First-principles data

According to PET-MAD-S 1.6 (machine-learned potential), the (110) face of tetragonal Mg5La2Y (space group I4/mmm, No. 139) (d_slab = 10.3 Å) has a surface energy γ of 0.81 J m⁻². According to HISS+SOC, monoclinic RbK2SnSb3 (space group Cm, No. 8) has a theoretical E_gap of 0.25 eV. According to r2SCAN+rVV10, tetragonal La2Hf2O5Se2 (space group I4/mmm, No. 139) has a hole effective mass (harmonic mean over directions) of 0.569 m_0. According to optPBE-vdW, a neutral vacancy on the Cu sublattice in monoclinic CsCuCdSe2 (space group C2/m, No. 12) (30-atom cell, chemical potentials of the pure elements) (remark: doubtful: it includes the strain energy of another functional's geometry) has an E_f of 1.05 eV.